Computed values

PBEsol predicts that the point defect In_Sn in cubic CaSnF6 [#225] (1/4 substitution) has a cell spin magnetic moment of 1 μB and a largest local magnetic moment (spin contribution) of 0.117 μB.

HSE06+D3(BJ) predicts that the point defect Br_S (site 1 of 4) in monoclinic HfZrNb2S8 [#12] (1/16 substitution) has a N(E) within ~0.4 eV of EF of 0.179 states/eV per atom.

r2SCAN gives the point defect S_O in cubic CuRh2O4 (1/16 substitution) (remark: doubtful: the cells may differ in a second way, such as a distortion that only some of them made, so their differences needn't come from the stated change) a N(E) within ~0.4 eV of EF of 0.641 states/eV per atom and a spin polarisation in the vicinity of the Fermi level of -37.45 %.

vdW-DF3-opt1 predicts that tetragonal Hf6InAl [#123] has a N(E) within ~0.4 eV of EF of 0.798 states/eV per atom.